First-principles data

Calculations on adsorbed CF₃ on bare W(110) (not dissociated, surface concentration 0.88E14 cm-2) with r²SCAN+rVV10 (remark: at best metastable, as a reacted form is lower in r2SCAN+rVV10) yield a shortest interfacial F-W bond, adsorbate F to substrate W of 2.35 Å, a shortest interfacial C-W bond, adsorbate C to substrate W of 2.21 Å and a largest change in d(C–F) from the free to the adsorbed molecule of 0.127 Å.